Calculated properties

Calculations on the band of the rock of CH3 bonded to O (mixed with the O-C stretch of CH3 bonded to O; 5 modes per cell) at the reacting site after the step O-H* + O-Hf(OMe)3* → (O)2Hf(OMe)2* + MeOH (earlier: Hf(OMe)4 monomer binds at O-H and loses OMe as MeOH) on amorphous SiO2 surface carrying 4.1 × 10¹⁴ OH/cm² (1.5 nm² per periodic cell) with rev-vdW-DF2 (remark: not checked against measurements; one small patch, and a learned potential made the glass; the product may have lower forms) yield an IIR per cell (E ⊥ surface) of 43 km/mol.